Task: estimate the r2SCAN+rVV10 result for Ge(100)-(2×1):H (one H on each dimer atom) with 1.6 H per nm² replaced by Cl (1.28 nm^2 surface supercell) (remark: from a provisional projection).
Answer: initial mean ICOHP of intact Ge–Ge backbonds, surface Ge later bonded to 1 added Cl -5.08 eV and mean ICOHP of remaining germanium–germanium back bonds after the modification at surface Ge attached to 1 added Cl -5.03 eV